First-principles data

## dissociation of adsorbed cyclo[CH2CHCHCHCHCH] into adsorbed C6H6 and H on the Mo(111) surface
harmonic transition-state theory on RPBE//rev-vdW-DF2 results
log10(k1/s⁻¹), forward step, T = 200 °C: 10.8
log10(k1/s⁻¹), forward step, T = 300 °C: 11.2
log10(k1/s⁻¹), forward step, T = 400 °C: 11.5
base-10 logarithm of the per-site reverse rate constant in s⁻¹ at 300 °C and unit coverages: 5.2

## surface reaction CH3OH(ad) → CH2OH(ad) + H(ad) on ethylbenzene-modified Ru(0001) (1.3 molecules nm⁻²), 1.59 nm² cell, PhEt: ethylbenzene
harmonic transition-state theory on optB88-vdW//rev-vdW-DF2 results
remark: the same calculation in rev-vdW-DF2 missed its lab check on clean surfaces' barriers
log10(k1/s⁻¹), forward step, T = 200 °C: 4.6
log10(k1/s⁻¹), forward step, T = 300 °C: 5.9
log10(k1/s⁻¹), forward step, T = 400 °C: 6.8
base-10 logarithm of the per-site reverse rate constant in s⁻¹ at 300 °C and unit coverages: 4.6